Simulation summary

triclinic HfSe2IBr [P-1, #2]
functional: r2SCAN+rVV10
ΔH_f: -1.10 eV/atom

HgInGaSe4 [I-4]
functional: r2SCAN+rVV10
avg. Bader charge (Hg): 0.40 e
avg. Bader charge (In): 1.12 e
avg. Bader charge (Ga): 1.06 e
avg. Bader charge (Se): -0.65 e

orthorhombic Ba3P2O [Pbam, #55]
functional: r2SCAN+rVV10
volume: 26.6 A^3/atom

tetragonal Y2Cu3Ga4Al [P-4m2, #115]
functional: r²SCAN
occupation n_4p per Ga atom: 2.5
occupied Ga 4p band centre relative to E_F: -2.98 eV
occupation n_3p per Al atom: 2.3
occupied Al 3p band centre relative to E_F: -3.83 eV

tetragonal Sc2CoPt [P4/mmm, #123]
functional: r²SCAN
avg. Bader charge (Sc): 1.57 e
avg. Bader charge (Co): -1.08 e
avg. Bader charge (Pt): -2.06 e

tetragonal ZrTi2InC [P4/mmm, #123]
functional: r²SCAN
volume: 16.6 A^3/atom

tetragonal BaSe2S [P-42_1m, #113]
functional: HSE06
calculated bandgap: 1.92 eV

monoclinic RbCoRuCl6 [C2, #5]
functional: r2SCAN+U+rVV10
⟨V_Bader⟩(Rb): 28.4 Å^3
⟨V_Bader⟩(Co): 10.5 Å^3
⟨V_Bader⟩(Ru): 13.4 Å^3
⟨V_Bader⟩(Cl): 28.8 Å^3

triclinic C18H18Cl2F4N2Pd [P-1, #2]
functional: r2SCAN+rVV10
electron effective mass m*: 14.00 m₀

monoclinic CaAu3InAl [C2/c, #15]
functional: r²SCAN
absorptive part of the interband relative permittivity at 3 eV: 7.9
absorptive part of the interband relative permittivity at 5 eV: 4.0

triclinic C21H12F3NO3 [P-1, #2]
functional: r2SCAN+rVV10
occupation n_2p per N atom: 3.5
nitrogen 2p band centre (filled states only, valence band top at zero): -4.47 eV
occupation n_2p per F atom: 5.1
fluorine 2p band centre (filled states only, valence band top at zero): -7.14 eV

monoclinic ordered Sr1.5Ca3.5Pd2 [C2/m, #12]
functional: r²SCAN
D(E_F): 0.61 per eV per atom

ScSAt [Pmmn]
functional: r2SCAN+rVV10
electron effective mass m*: 1.60 m₀

monoclinic Mn21Ga2C6 [C2, #5]
functional: r²SCAN
⟨V_Bader⟩(Mn): 10.9 Å^3
⟨V_Bader⟩(Ga): 15.4 Å^3
⟨V_Bader⟩(C): 10.3 Å^3

Na2Cd(PO4)F [Pnma]
functional: r²SCAN
K_0: 76 GPa

SrPdSn [P21/c], 119Sn Mössbauer spectrum
functional: r²SCAN
tin isomer shift referenced to SnO2 or CaSnO3: 1.87 mm/s
quadrupole splitting (QS) at the Sn site: 1.34 mm/s
electric field gradient V_zz at Sn: -14.1 ×10²¹ V/m²
asymmetry parameter η of the Sn EFG tensor: 0.96

Ni4CuGa3 [P4/mmm]
functional: r²SCAN
unsigned quadrupole coupling constant (QCC) of Cu: 10.5 MHz
maximum copper nuclear quadrupole resonance (NQR) frequency: 5.27 MHz

monoclinic C5H5CuIN3O2 [P2_1/c, #14]
functional: r2SCAN+rVV10
unsigned quadrupole coupling constant (QCC) of I: 424 MHz
maximum iodine nuclear quadrupole resonance (NQR) frequency: 119 MHz

trigonal YPt2CuSi2 [P-3m1, #164]
functional: r²SCAN
K_0: 149 GPa

tetragonal Mg2Ru5AlP2 [P4/mbm, #127], Ru-99 Mossbauer data
functional: r²SCAN
average isomer shift relative to Ru metal: -0.48 mm/s

tetragonal V3Ir2Pt [P4/mmm, #123]
functional: r²SCAN
L* (CIELAB colour): 82
CIELAB a*: 1
b* (CIELAB color): -1
chroma (C*_ab): 1

orthorhombic In3Se [Imm2, #44]
functional: r2SCAN+rVV10
intensity reflection coefficient at 450 nm: 62 %
intensity reflection coefficient at 550 nm: 56 %
intensity reflection coefficient at 633 nm: 56 %
intensity reflection coefficient at 650 nm: 56 %

rhombohedral NaBi2USe6 [R3, #146]
functional: HSE06
calculated bandgap: 1.60 eV

monoclinic Co3Rh2Se8 [C2/m, #12]
functional: r²SCAN
calculated bandgap: 0.00 eV